- Si-N bond scission by aqueous H<sub>3</sub>PO<sub>4</sub> in SiF<sub>3</sub>-N(SiH<sub>3</sub>)<sub>2</sub> (a model cluster for Si3N4), 2 further explicit waters, etchant at 1 mol/L, associative path: ωB97M-V/C-PCM//B3LYP-D4 (remark: this method missed its lab check) Gibbs energy of the Si–O bond-forming transition state TS4 referenced to infinitely separated reactants at 25 °C 36.0 kJ mol⁻¹, G<sub>rel</sub> of the 4th intermediate (adduct, 25 °C, separated reactants as reference) -0.9 kJ mol⁻¹, ΔG (separated reactants → TS5, H transfer, T = 25 °C) -0.5 kJ mol⁻¹, ΔG(INT5, adduct) at 25 °C relative to separated reactants -1.8 kJ mol⁻¹, Gibbs energy of the sixth transition state relative to the separated reactants (Si-N breaks and H transfer, 25 °C) 25.4 kJ/mol, Gibbs free energy change from the separated reactants to the product complex at 25 °C -19.9 kJ mol⁻¹